Computed values

[r2SCAN meta-GGA] CoPt2Al4 (R-3m): sizes of spin moments (with spin-orbit coupling, Co) = 0.90 μB
[r2SCAN meta-GGA] FePt6Zn (P4/mmm): sizes of spin moments (with spin-orbit coupling, Fe) = 3.53 μB, net spin moment (with spin-orbit coupling) = 4.52 μB per formula unit
[r2SCAN+rVV10] LiYUS4 (Imma): sizes of spin moments (with spin-orbit coupling, U) = 1.78 μB, net spin moment (with spin-orbit coupling) = 1.90 μB per formula unit
[r2SCAN meta-GGA] Mg3NiPt12 (P4/mmm): sizes of spin moments (with spin-orbit coupling, Ni) = 0.95 μB
[r2SCAN meta-GGA] Cu3WSe4 (P-43m): sizes of spin moments (with spin-orbit coupling, W) = 0.46 μB, net spin moment (with spin-orbit coupling) = 0.92 μB per formula unit
[r2SCAN+U] CsRa2Co2F9 (R3m): sizes of spin moments (with spin-orbit coupling, Co) = 2.60 μB
[r2SCAN+rVV10] CsPuGeTe3 (P21/m): sizes of spin moments (with spin-orbit coupling, Pu) = 4.78 μB, net spin moment (with spin-orbit coupling) = 4.87 μB per formula unit
[r2SCAN meta-GGA] Ra2Mn3Sb2O2 (I4/mmm): sizes of spin moments (with spin-orbit coupling, Mn) = 4.14 μB
[r2SCAN meta-GGA] Y2HfSi2 (P4/mbm): sizes of spin moments (with spin-orbit coupling, Hf) = 0.28 μB, net spin moment (with spin-orbit coupling) = 0.85 μB per formula unit
[r2SCAN meta-GGA] La4FeAu (C2/c): sizes of spin moments (with spin-orbit coupling, La) = 0.18 μB, sizes of spin moments (with spin-orbit coupling, Fe) = 2.32 μB, net spin moment (with spin-orbit coupling) = 0.60 μB per formula unit
[r2SCAN meta-GGA] YMnIr (Imma): sizes of spin moments (with spin-orbit coupling, Mn) = 3.51 μB
[r2SCAN+U] PbCdNiF6 (P-31c): sizes of spin moments (with spin-orbit coupling, Ni) = 1.75 μB
[r2SCAN meta-GGA] Ca2CoSn2 (C2/m): sizes of spin moments (with spin-orbit coupling, Co) = 1.80 μB
[r2SCAN meta-GGA] SrNiIO6 (C2): sizes of spin moments (with spin-orbit coupling, Ni) = 0.86 μB, net spin moment (with spin-orbit coupling) = 1.00 μB per formula unit
[r2SCAN meta-GGA] Na5NpO4 (C2/m): sizes of spin moments (with spin-orbit coupling, Np) = 2.37 μB
[r2SCAN meta-GGA] CrPt9Al2 (P4/mmm): sizes of spin moments (with spin-orbit coupling, Cr) = 3.12 μB